Computed values

InPd$_{2}$Sr (P6$_{3}$/mmc, hexagonal), +0.5% strain applied along the [11-20] axis by PET-OMat-S (machine-learned potential) → elastic strain energy 0.154 meV atom⁻¹, σ$_{uniaxial}$ (tensile > 0) 0.399 GPa
Pd$_{2}$PtSn (P4/mmm, tetragonal), ε$_{biax}$ = -4.5% in the (001) plane by MACE-MPA-0 (machine-learned potential) → elastic strain energy 48.80 meV atom⁻¹, average in-plane stress (tensile positive) -11.30 GPa
AlAs (P4$_{2}$/mnm, tetragonal), -3.6% strain applied along the [110] axis by LDA → elastic strain energy 6.513 meV atom⁻¹, σ$_{uniaxial}$ (tensile > 0) -2.353 GPa
w-AsB, -3% strain applied along the [0001] axis by r2SCAN → elastic strain energy 15.96 meV atom⁻¹, σ$_{uniaxial}$ (tensile > 0) -12.70 GPa
Cs$_{3}$FO$_{4}$Te (P-43m, cubic), ε$_{biax}$ = +1.5% in the (111) plane by rMS-RPBEl → elastic strain energy 0.680 meV atom⁻¹, average in-plane stress (tensile positive) 0.357 GPa
stannite-type Cu$_{2}$GeS$_{4}$Zn, +2.4% strain applied along the [001] axis by PBEsol → elastic strain energy 2.032 meV atom⁻¹, σ$_{uniaxial}$ (tensile > 0) 1.527 GPa
cubic Cl$_{2}$Sr, (111) biaxial strain, ε$_{∥}$ = +2.4%, ε$_{⊥}$ = 0 by PBEsol → elastic strain energy 6.961 meV atom⁻¹, average in-plane stress (tensile positive) 1.763 GPa
GaS (R-3m, rhombohedral), -3% strain applied along the [11-20] axis by LDA → elastic strain energy 6.681 meV atom⁻¹, σ$_{uniaxial}$ (tensile > 0) -3.572 GPa
K2NiF4-type Ca$_{2}$O$_{4}$Si, +2.4% strain applied along the [110] axis by r2SCAN+D4 → elastic strain energy 5.563 meV atom⁻¹, σ$_{uniaxial}$ (tensile > 0) 6.905 GPa
KNbO$_{3}$ (Amm2, orthorhombic), ε$_{biax}$ = +2.4% in the (001) plane by MACE-MPA-0 (machine-learned potential) → elastic strain energy 12.69 meV atom⁻¹, average in-plane stress (tensile positive) 5.954 GPa
AlCuMg$_{2}$Se$_{4}$ (I-42m, tetragonal), ε$_{biax}$ = +3% in the (100) plane by PBEsol+D3 → elastic strain energy 5.995 meV atom⁻¹, average in-plane stress (tensile positive) 1.298 GPa
YZnPO (R-3m), +2.25% shear strain between [1-100] and [11-20] by LDA → elastic strain energy 1.564 meV atom⁻¹, τ 1.448 GPa
ordered Mg$_{0.25}$Cd$_{0.25}$Zn$_{0.5}$O (Cmmm, orthorhombic), shear strain of +1.5% between the [010] and [001] directions by SevenNet-0 (machine-learned potential) → elastic strain energy 0.265 meV atom⁻¹, τ 0.538 GPa
InAlN2 (P3m1), +1% biaxial strain in the (11-20) plane by PET-MAD-S 1.6 (machine-learned potential) → elastic strain energy 2.762 meV atom⁻¹, average in-plane stress (tensile positive) 3.376 GPa
Al$_{3}$AsGaN$_{3}$ (P3m1, trigonal), ε$_{biax}$ = -2.4% in the (0001) plane by PBEsol (remark: doubtful) → elastic strain energy 10.30 meV atom⁻¹
CSi$_{7}$ (P-4m2, tetragonal), ε$_{biax}$ = -2.4% in the (110) plane by LAK → elastic strain energy 15.08 meV atom⁻¹, average in-plane stress (tensile positive) -5.827 GPa
ordered Sc$_{0.5}$Al$_{0.5}$N (P-4m2, tetragonal), (001) biaxial strain, ε$_{∥}$ = +2%, ε$_{⊥}$ = 0 by r2SCAN → elastic strain energy 10.73 meV atom⁻¹, average in-plane stress (tensile positive) 6.914 GPa
chalcopyrite AgGaSe$_{2}$, +0.8% strain applied along the [110] axis by r2SCAN → elastic strain energy 0.260 meV atom⁻¹, σ$_{uniaxial}$ (tensile > 0) 0.420 GPa
Ag5Cu3 (P4/mmm), +1.5% uniaxial strain along [110], other dimensions held by EAM (force field) → elastic strain energy 1.559 meV atom⁻¹, σ$_{uniaxial}$ (tensile > 0) 2.181 GPa
ordered InAs$_{0.25}$P$_{0.25}$Sb$_{0.5}$ (I-4, tetragonal), -1% strain applied along the [001] axis by PBEsol → elastic strain energy 0.403 meV atom⁻¹, σ$_{uniaxial}$ (tensile > 0) -0.421 GPa
CoGe$_{2}$ (Cmce, orthorhombic), ε$_{biax}$ = +0.75% in the (001) plane by PET-OMat-S (machine-learned potential) → elastic strain energy 1.112 meV atom⁻¹, average in-plane stress (tensile positive) 1.597 GPa
half-Heusler PdSbY (F-43m, cubic), (001) biaxial strain, ε$_{∥}$ = -3.6%, ε$_{⊥}$ = 0 by PBEsol → elastic strain energy 48.20 meV atom⁻¹, average in-plane stress (tensile positive) -10.07 GPa
GeSi$_{2}$ (I4$_{1}$/amd, tetragonal), ε$_{biax}$ = +1.6% in the (001) plane by r2SCAN → elastic strain energy 5.464 meV atom⁻¹, average in-plane stress (tensile positive) 2.671 GPa
Al$_{2}$BaO$_{4}$ (C2, monoclinic), -2.4% strain applied along the [001] axis by rigid-ion Morse (force field) (remark: doubtful) → elastic strain energy 0.147 meV atom⁻¹, σ$_{uniaxial}$ (tensile > 0) -0.605 GPa
Mg2CdHgTe4 (P3m1), -2% biaxial strain in the (0001) plane by PBEsol → elastic strain energy 5.802 meV atom⁻¹, average in-plane stress (tensile positive) -1.388 GPa
AgCuIn$_{2}$Se$_{2}$Te$_{2}$ (P1, triclinic), shear strain of +2.25% between the [010] and [100] directions by PBEsol → elastic strain energy 1.074 meV atom⁻¹, τ 0.543 GPa
F$_{3}$RbTa (Pm-3m, cubic), ε$_{biax}$ = -2.25% in the (001) plane by PET-OMAD-S (machine-learned potential) → elastic strain energy 8.303 meV atom⁻¹, average in-plane stress (tensile positive) -4.199 GPa
4H-S$_{2}$Sn, (0001) biaxial strain, ε$_{∥}$ = +2%, ε$_{⊥}$ = 0 by rev-vdW-DF2 → elastic strain energy 8.048 meV atom⁻¹, average in-plane stress (tensile positive) 2.781 GPa
delafossite CuGaO$_{2}$ (R-3m, rhombohedral), +0.8% strain applied along the [0001] axis by r2SCAN → elastic strain energy 0.975 meV atom⁻¹, σ$_{uniaxial}$ (tensile > 0) 3.582 GPa
6H-CSi, ε$_{biax}$ = -1% in the (10-10) plane by r2SCAN+D4 → elastic strain energy 3.792 meV atom⁻¹, average in-plane stress (tensile positive) -6.014 GPa
TaNO (C2/m), -4.5% uniaxial strain along [001], other dimensions held by WC → elastic strain energy 38.33 meV atom⁻¹, σ$_{uniaxial}$ (tensile > 0) -20.87 GPa
Se$_{6}$Ti$_{2}$Zr (R-3, rhombohedral), ε$_{biax}$ = +1.5% in the (0001) plane by r2SCAN+D3(BJ) → elastic strain energy 4.190 meV atom⁻¹, average in-plane stress (tensile positive) 1.970 GPa